Formula & Symmetry & System & Functional & Remark & Binding energy E_b (positive if bound) for (Sr(Hf)–Zr(Hf))²⁺ formed from Sr(Hf)²⁺ + Zr(Hf)⁰ [eV] \\
\hline
monoclinic HfO2 & P21/c & Sr–Zr complex (Sr(Hf)–Zr(Hf)) & PBE0 & the host may rearrange around Sr_Hf–Zr_Hf(+2); the host may rearrange around Sr_Hf(+2) & -0.43 \\